crystal	case	functional	remark	¹⁷O C_Q [MHz]	Voronoi atomic spin population ρ [electrons]
alpha-quartz SiO2	C-C pair (C_Si–C_Si), charge +1, spin 1/2, about C1 symmetry, nucleus: O with 1 Si at 1.66 Å, with the most spin	r2SCAN on HSE06 geometries	-	-15.6	0.915
baddeleyite-type HfO2	interstitial Mo atom, charge +2, spin 1, about Ci symmetry, nucleus: O with 1 Mo at 2.08 Å and 3 Hf at 2.10 to 2.22 Å, 2.08 Å from the atom with the most spin, mean of 2 alike	r2SCAN on HSE06 geometries	the ground state is unsure	-1.74	0.065